Simulation summary

Formula; Case; Method; Remark; Result
polar orthorhombic (Pca21) HfO2 with Zr on 25% of the cation sites; stress-free, one quasi-random Hf24Zr8O64 cell, uniform polarization reversal with the polar and spacer layers swapping roles; DFT-r2SCAN; "not checked against measurements; another path to the same state is lower"; ferroelectric switching barrier 67.5 meV per formula unit
polar orthorhombic (Pca21) Hf0.5Zr0.5O2 with La on 12.5% of the cation sites and compensating vacancies on 3.12% of the O sites; stress-free, one quasi-random Hf14Zr14La4O62 cell, uniform polarization reversal with oxygen crossing the cation planes, through Pbcm; DFT-r2SCAN; "not checked against measurements; includes an atom's hop to another site"; "ferroelectric switching barrier 178.1 meV per formula unit; energy offset of the reversed-polarization state from the starting state, without dopant migration 50.5 meV per formula unit; half of the polarisation reversal 2P_s along the c-axis 73.8 μC cm⁻²"
polar orthorhombic (Pca21) HfO2 with Zr on 75% of the cation sites, with the dopants filling adjacent cation planes in turn, normal to the polar phase's a axis; stress-free, Zr24Hf8O64 cell, uniform polarization reversal with oxygen crossing the cation planes, through Pbcm; HSE06 on r2SCAN+rVV10 geometries; not checked against measurements; ferroelectric switching barrier 172.6 meV per formula unit
Pca2₁ ZrO2 with 6.25% Yb on cation sites, compensated by vacancies on 1.56% of O sites; stress-free, one quasi-random Zr30Yb2O63 cell, uniform polarization reversal with oxygen crossing the cation planes, through Pbcm; DFT-r2SCAN; not checked against measurements; "ferroelectric switching barrier 146.9 meV per formula unit; energy offset of the reversed-polarization state from the starting state, without dopant migration 2.1 meV per formula unit; half of the polarisation reversal 2P_s along the c-axis 67.7 μC cm⁻²"